Simulation summary

We ran r²SCAN ΔSCF on a Mg–vacancy defect pair (Mg_Ti–V_O) in anatase titanium dioxide in No. 141 (charge 0, atom: Mg with 5 O at 1.96 to 2.01 Å, part of the defect) (remark: such values missed their lab check, which had only other elements; the frozen core may make Mg's shifts 10 to 20% too large) and found that its Mg 2p core-level shift with respect to Mg_Ti in the -2 charge state is 0.44 eV, its initial-state component of the Mg 2p XPS chemical shift, referenced to magnesium substituting for titanium in the -2 charge state is 0.42 eV and its final-state contribution to the Mg 2p core-level shift relative to Mg on the Ti site in charge state -2 is 0.02 eV.
When the aqueous Sn(OH)2F-OSn(OH)3 + HF + H3O⁺ reaction (Sn–O cleavage, SnO2 cluster model) (pathway with the new ligand coordinating to the metal first, 3 additional explicit waters, preformed etchant complex at 1 mol/L) is calculated with r²SCAN-D4/SMD//B3LYP-D4 (remark: this method missed its lab check; the change with temperature is unreliable; the metal has fewer neighbors than in many solids, so may react far more easily than its film; the metal may hold too few waters; ωB97M-V's barriers on metals are below measured ones; forms with a further bridge, which can be much lower, were left out), the base-10 logarithm of the per-bond Eyring rate in s⁻¹ at 80 °C and a pre-associated etchant concentration of 1 mol L⁻¹ is 3.5.
We ran ωB97M-V//ωB97X-D3(BJ) on the gas-phase ion-pair formation e⁻ + Ta(tBu)Cl4 → TaCl4⁻ + tBu⁺ + e⁻ (remark: not checked against measurements; a ground state's spin is unsure) and found that its minimum energy thermochemically required for the reaction at 0 K is 6.53 eV.
When splitting of chemisorbed CNH2 into adsorbed CNH and a hydrogen adatom on Al-terminated Al3Ta(110) is calculated with harmonic transition-state theory on rev-vdW-DF2 (remark: this method missed its lab check on barriers), the log10 of the forward rate constant in s⁻¹ at 200 °C is 2.8, the log10 of the forward rate constant in s⁻¹ at 300 °C is 4.7 and the log10 of the forward rate constant in s⁻¹ at 400 °C is 6.0.
When the gas-phase reaction WO2HI → WO2 + HI is calculated with ωB97M-V//PBE0-D3(BJ) (remark: not checked against measurements; spin-contaminated), the enthalpy change of the reaction at 298 K is 360.1 kJ/mol, the reaction Gibbs energy, ΔrG, at T = 298 K and p = 1 bar is 319 kJ/mol, the reaction Gibbs energy, ΔrG, at T = 500 K and p = 1 bar is 290 kJ/mol and the reaction Gibbs energy, ΔrG, at T = 700 K and p = 1 bar is 263 kJ/mol.
We ran DFT (r2SCAN) on a Ga atom (neighbours O at 1.96, 1.97, 2.00 and 2.01 Å; H at 1.58 Å; nearest metal Zn at 2.93 Å; 1.58 Å from the defect) at interstitial H (charge -1; as H on metal; nearest metals Ga at 1.6 Å, In at 2.7 Å, Ga at 2.7 Å, Ga at 2.9 Å and Zn at 2.9 Å) in a-InGaZnO4 (low density, 5.24 g/cc) (remark: such values missed their lab check; a learned potential made the glass; usually not the lowest form at this charge) and found that its C_Q(⁷¹Ga) is -29.6 MHz and its EFG tensor asymmetry is 0.74.
When the band of the rock of CH3 bonded to C (the 2nd highest in wavenumber of 3 such; 3 modes per cell) at the reacting site after the step O-H* + Hf(NEtMe)4 → O-Hf(NEtMe)3* + HNEtMe on Ge(100)-(2×1) with coadsorbed OH and H (one pair per dimer, all OH along one edge of the dimer row) (1.3 nm² supercell) is calculated with rev-vdW-DF2 (remark: the product may have lower forms), the harmonic vibrational frequency (intensity-weighted average) is 867 cm-1.
When Sn on Hf's site next to interstitial H in monoclinic HfO2 in P21/c (charge -1, atom: Hf with 7 O at 2.06 to 2.31 Å and 1 H at 2.08 Å, 2.1 Å from the defect) is calculated with HSE06 ΔSCF on r²SCAN geometries (remark: such values missed their lab check, which had only other elements; the frozen core may make Hf's shifts 10 to 20% too large), the ΔEB(Hf 4f) relative to the perfect crystal is -0.49 eV.
We ran r²SCAN-D4//ωB97X-D3(BJ) on the gas-phase dissociative electron attachment e⁻ + HfCp(NMe2)3 → Hf(NMe2)3⁻ + Cp (remark: not checked against measurements) and found that its minimum energy thermochemically required for the reaction at 0 K is 4.04 eV.
We ran optB88-vdW//rev-vdW-DF2 on HN(CH3)2 adsorbed on Si-terminated CoSi2(111) (remark: the same calculation in rev-vdW-DF2 missed its lab check) and found that its chemisorption or physisorption energy (negative if bound) is -1.25 eV and its formation energy E_f with respect to gaseous CH4, NH3 and H2 is 0.63 eV.
We ran DFT (r2SCAN) on a substitutional H atom (H_C) in cubic diamond (carbon) (remark: the spin is unsure) and found that its m_loc(H), q = -2, PAW-sphere projection is 0.00 Bohr magnetons.
When H at the Σ3 symmetric tilt boundary with (111) boundary plane and [1-10] tilt axis in fcc Ir (lowest-energy site, one solute atom per 0.77 nm²) is calculated with DFT (r2SCAN), the r_min(H–Ir) measured from the solute is 1.96 Å, the Bader charge on the H solute atom is -0.04 e and the Voronoi volume of the H solute is 7.7 Å³.
We ran DFT (r2SCAN) on Cl substituting for Al at the Σ7 (321)[-111] symmetric tilt grain boundary in CsCl-type NiAl (on the most open Al site of the GB, 1 solute/0.92 nm²) (remark: not checked against measurements) and found that its ΔE_seg from a substitutional site in bulk NiAl (negative = attractive) is -1.28 eV.
We ran optB88-vdW//rev-vdW-DF2 on Ru–(cyclic C(CH2CH3)CCHCHCH) fragment on the Ru(10-15) surface (remark: the same calculation in rev-vdW-DF2 missed its lab check) and found that its formation energy, ΔE_form, using solid Ru, CH4 gas and H2 gas as references is 5.19 eV.
We ran r²SCAN+rVV10//rev-vdW-DF2 on the dissociation of adsorbed SiCH3 into adsorbed CH3 and Si on Cu(111) (remark: not checked against measurements) and found that its surface reaction energy ΔE, each adsorbate in its own cell is 1.07 eV.
When splitting of chemisorbed SiCl3F into adsorbed SiCl2F and a chlorine adatom on Si-terminated NiSi2(111) is calculated with optB88-vdW//rev-vdW-DF2 (remark: not checked against measurements), the surface reaction energy ΔE, each adsorbate in its own cell is -0.93 eV.
We ran B3LYP-D4/C-PCM with no outer waters on aqueous-phase [Hg(NH3)(H2O)5]2+ (distorted octahedral singlet complex) and found that its highest vibrational wavenumber in the harmonic approximation is 3835 cm-1.
When an In atom (bonded to 4 As at 2.63 to 2.64 Å; 6.7 Å into the InAs from the interface) in a stack of Al2O3/In-terminated InAs(001) is calculated with HSE06 ΔSCF (remark: atoms' shifts narrowly missed their lab check; one small model of the interface), the ΔBE(In 3d) vs. the InAs interior mean is 0.00 eV.
When the OH–TiSi2(131) adsorption system (Strukturbericht C54 substrate, Si/Ti termination, Miller indices in the a < b < c setting) is calculated with rev-vdW-DF2 (remark: this method missed its lab check), the formation energy relative to H2O(g) and H2(g) is -1.52 eV.
When an O atom (bonded to 3 In and 1 Zn; 3.19 Å from the defect) at an O vacancy (charge 0; the missing O was bonded to 3 In and 1 Ga; nearest metals In at 2.0 Å, In at 2.1 Å, In at 2.3 Å, Ga at 2.6 Å and In at 3.5 Å) in amorphous In-Ga-Zn oxide (In:Ga:Zn = 5:1:3) is calculated with LAK on r²SCAN geometries (remark: such values missed their lab check; a learned potential made the glass; it may ionize in a larger cell), the NQCC C_Q for ¹⁷O is 1.55 MHz.
We ran r²SCAN-D4/SMD//B3LYP-D4 on the H2F3⁻-induced splitting of the Si–N bond of the water-solvated silicon nitride cluster Si(OH)3-NHSiH3 (3 extra explicit H2O, [etchant] = 1 M, associative pathway) (remark: this method missed its lab check; ωB97M-V's Si-N barriers are far below those from measured etch rates) and found that its Gibbs free energy barrier at 25 °C (largest rise from the reactants or any preceding minimum) is 43.8 kJ/mol and its log10 k (Eyring, per bond, k in s⁻¹, 25 °C, 1 M etchant) is 5.1.
When the reaction MoCl5 → MoCl4* + Cl* at a full inhibitor layer of imidazole (bound by imidazole → C3H3N2* + ½ H2; 5.9 per nm²) on clean Mo(110) surface (1.54 nm² surface unit cell, gas-phase pressure of 10 Pa) is calculated with transition-state theory on optB88-vdW//r²SCAN+rVV10 (remark: not checked against measurements; each molecule is taken to wait as the bound ion; the adsorbed precursor is ionized, so this holds only at about one per cell; the product can fall back, so it assumes a further step that takes 1 s; with estimated vibrations), the log10 of the net rate per site in s⁻¹ at 250 °C, ignoring competing reactions is -8.0, the log10 of the net rate per site in s⁻¹ at 400 °C, ignoring competing reactions is -6.4 and the log10 of the net rate per site in s⁻¹ at 550 °C, ignoring competing reactions is -5.5.
We ran r²SCAN+rVV10 on the reaction Ru(C5H5)* + H2 → RuH* + CpH on hydroxylated monoclinic ZrO2(-111), with 4.5 bridging OH per nm², carrying the product of O-H* + RuCp2 → O-Ru(C5H5)* + CpH (1.33 nm² surface unit cell) (remark: the precursor's own reaction is doubtful) and found that its dTS(H–C) of the bond formed in the reaction is 1.13 Å, its dTS(Ru–H) of the bond formed in the reaction is 2.74 Å, its transition-state distance of the cleaved H-H bond is 1.98 Å and its lower limit of the transition-state imaginary frequency is 317 cm-1.
We ran DFT (PBEsol) on polar o-HfO2 co-doped on the cation sublattice with Al (3.12%) and Nb (3.12%) (fully relaxed, one Hf30AlNbO64 SQS, uniform switching through the tetragonal P4_2/nmc structure) (remark: the same calculation in r2SCAN+rVV10 missed its lab check; the tetragonal structure is distorted; real films switch at far lower fields) and found that its homogeneous-switching coercive field from the path's steepest slope, forward is 16.2 MV/cm and its Ec (intrinsic, max. path slope, backward) is 16.1 MV/cm.